[DFT (PBEsol)] (101) Sn4SbAs2 surface (No. 121), 5.2 Å film: calculated E_g = 0.00 eV
[PET-OMat-S (machine-learned potential)] (110) NiRh3 surface (No. 47), 10.8 Å film: surface energy σ = 1.96 J/m²
[DFT (LDA)] (100) Zn6Au2Pd surface (No. 12), 12.5 Å film: workfunction = 4.27 eV
[DFT (r2SCAN)] BiSnFe2O6 (No. 146), Ir_Fe center (3-fold site), 1 in 8 (remark: not the ground state): substitution energy E_sub = 2.29 eV
[DFT (r2SCAN)] (110) CsCl-type CsH surface, 15.8 Å film (remark: doubtful: the cell, or its vacuum, may be too small for this result): electron affinity (EA) = 0.39 eV
[HISS] (10-10) Ga2Cu3Pd4 surface (No. 164), 14.5 Å film: calculated E_g = 0.00 eV
[hybrid DFT (HSE06)] hexagonal Ga2S3 (P61), Bi substituting for S (site 3 of 3), 1 in 18: substitution energy E_sub = 2.27 eV
[hybrid DFT (HSE06)] Al2IrRu3Ta2 (No. 99): density of states N(E) averaged over approximately E_F ± 0.4 eV = 0.399 states/eV per atom
[HSE12s] Cd3Zn2S2Te3 (R3m), (11-20) surface, 8.5 Å film: calculated smallest valence-to-conduction band gap at the same k-point = 2.385 eV
[r²SCAN+rVV10] CdCu2GeTe4 (No. 121), Mn_Cu center, 1 in 8 (remark: doubtful: it includes the strain energy of another functional's geometry): substitution energy E_sub = -0.20 eV
[hybrid DFT (HSE06)] Mo3TiZr2N6 (No. 149), V_Zr^{0} center (site 1 of 2), 36-atom cell: density of states N(E) averaged over approximately E_F ± 0.4 eV = 0.282 states/eV per atom
[DFT (LDA)] (11-20) IrCr surface (No. 187), 9.3 Å film: density of states N(E) averaged over approximately E_F ± 0.2 eV = 0.976 states/eV per atom
[optPBE-vdW] (001) MnCu4Se4 surface (No. 121), 5.6 Å film: magnetic moment = 0.33 μ_B/atom
[PBEsol+D3(BJ)] CsAuZnTe2 (C2/m), Hg substituting for Zn, 1 in 6 (remark: doubtful: it includes the strain energy of another functional's geometry): substitution energy E_sub = 0.55 eV
[DFT (r2SCAN)] MgBe2Te3 (Cc), Au substituting for Be (site 1 of 2), 1 in 12: net spin magnetic moment per cell = 0.985 Bohr magnetons, largest on-site spin moment = 0.154 Bohr magnetons
[hybrid DFT (HSE06)] (100) Ni2TbP2 surface (No. 139), 3.8 Å film: magnetic moment = 1.32 μ_B/atom